First-principles data

Si3GeO8 [P3, no. 143] | DFT (PBE) (remark: doubtful: the cell and its end members may not have kept one structure) | mixing enthalpy with respect to P6322 SiO2 and P6322 GeO2: 6.776 meV atom⁻¹